Computed values

r2SCAN predicts that Al2LaBaGe [Cmcm] has an elastic stiffness constant C44 of 25.6 GPa, an elastic stiffness constant C55 of 48.7 GPa and an elastic stiffness constant C66 of 17.2 GPa. r²SCAN+U gives MnNaK2O4 [Fddd] an elastic stiffness constant C11 of 65.5 GPa, an elastic stiffness constant C12 of 26.0 GPa, an elastic stiffness constant C13 of 31.5 GPa, an elastic stiffness constant C22 of 83.1 GPa, an elastic stiffness constant C23 of 34.7 GPa and an elastic stiffness constant C33 of 61.9 GPa. r2SCAN gives AlCo2Y6 [Immm] an elastic stiffness constant C11 of 95.6 GPa, an elastic stiffness constant C12 of 30.0 GPa, an elastic stiffness constant C13 of 36.9 GPa, an elastic stiffness constant C22 of 87.5 GPa, an elastic stiffness constant C23 of 34.2 GPa and an elastic stiffness constant C33 of 95.7 GPa. r2SCAN predicts that PdRh2Zr [P4/mmm] has an elastic stiffness constant C11 of 312 GPa, an elastic stiffness constant C12 of 163 GPa, an elastic stiffness constant C13 of 168 GPa, an elastic stiffness constant C33 of 311 GPa, an elastic stiffness constant C44 of 129 GPa and an elastic stiffness constant C66 of 129 GPa. r2SCAN predicts that In2IrLa4 [C2/m] has an elastic stiffness constant C11 of 46.6 GPa, an elastic stiffness constant C12 of 40.4 GPa, an elastic stiffness constant C13 of 33.0 GPa, an elastic stiffness constant C22 of 73.9 GPa, an elastic stiffness constant C23 of 47.4 GPa and an elastic stiffness constant C33 of 77.9 GPa. r2SCAN gives BiB2O4(OH) [P31] an elastic stiffness constant C11 of 193 GPa, an elastic stiffness constant C12 of 55.0 GPa, an elastic stiffness constant C13 of 65.4 GPa, an elastic stiffness constant C33 of 149 GPa, an elastic stiffness constant C44 of 40.0 GPa and an elastic stiffness constant C14 of -0.3 GPa. r2SCAN predicts that BaSiO3 [C2/c] has an elastic stiffness constant C44 of 41.6 GPa, an elastic stiffness constant C55 of 43.0 GPa, an elastic stiffness constant C66 of 27.2 GPa, an elastic stiffness constant C15 of -2.8 GPa, an elastic stiffness constant C25 of 2.6 GPa and an elastic stiffness constant C35 of -4.0 GPa. r2SCAN gives WSr3O6 [P21/c] an elastic stiffness constant C11 of 183 GPa, an elastic stiffness constant C12 of 101 GPa, an elastic stiffness constant C13 of 73.3 GPa, an elastic stiffness constant C22 of 194 GPa, an elastic stiffness constant C23 of 66.2 GPa and an elastic stiffness constant C33 of 200 GPa. r2SCAN gives VFe2S4 [Cm] an elastic stiffness constant C44 of 45.0 GPa, an elastic stiffness constant C55 of 45.4 GPa, an elastic stiffness constant C66 of 35.9 GPa, an elastic stiffness constant C15 of 2.4 GPa, an elastic stiffness constant C25 of 10.5 GPa and an elastic stiffness constant C35 of 8.9 GPa. r2SCAN gives LaTiSbO6 [P-31c] an elastic stiffness constant C11 of 267 GPa, an elastic stiffness constant C12 of 132 GPa, an elastic stiffness constant C13 of 95.7 GPa, an elastic stiffness constant C33 of 171 GPa, an elastic stiffness constant C44 of 56.6 GPa and an elastic stiffness constant C15 of 25.3 GPa. r2SCAN predicts that KH2C10O8S4 [P-1] has an elastic stiffness constant C11 of 20.5 GPa, an elastic stiffness constant C12 of 14.8 GPa, an elastic stiffness constant C13 of 13.5 GPa, an elastic stiffness constant C22 of 25.9 GPa, an elastic stiffness constant C23 of 15.5 GPa and an elastic stiffness constant C33 of 24.5 GPa. r²SCAN+rVV10 gives UHg3Te2Cl6 [P21/c] an elastic stiffness constant C44 of 9.8 GPa, an elastic stiffness constant C55 of 10.6 GPa, an elastic stiffness constant C66 of 11.1 GPa, an elastic stiffness constant C15 of -1.6 GPa, an elastic stiffness constant C25 of -8.9 GPa and an elastic stiffness constant C35 of 4.0 GPa. r²SCAN+rVV10 predicts that TaAgRb2S4 [Fddd] has an elastic stiffness constant C11 of 66.0 GPa, an elastic stiffness constant C12 of 11.8 GPa, an elastic stiffness constant C13 of 10.2 GPa, an elastic stiffness constant C22 of 29.1 GPa, an elastic stiffness constant C23 of 11.3 GPa and an elastic stiffness constant C33 of 30.6 GPa. r²SCAN+rVV10 gives La4GeAsTe2 [P2/m] an elastic stiffness constant C44 of 51.2 GPa, an elastic stiffness constant C55 of 51.1 GPa, an elastic stiffness constant C66 of 38.1 GPa, an elastic stiffness constant C15 of -20.9 GPa, an elastic stiffness constant C25 of 20.5 GPa and an elastic stiffness constant C35 of -0.2 GPa. r2SCAN predicts that YMg2Cu3 [P63/mmc] has an elastic stiffness constant C11 of 121 GPa, an elastic stiffness constant C12 of 48.5 GPa, an elastic stiffness constant C13 of 47.9 GPa, an elastic stiffness constant C33 of 120 GPa and an elastic stiffness constant C44 of 31.6 GPa. r2SCAN predicts that Co7Ti2 [Fmmm] has an elastic stiffness constant C44 of 78.8 GPa, an elastic stiffness constant C55 of 45.1 GPa and an elastic stiffness constant C66 of 83.6 GPa.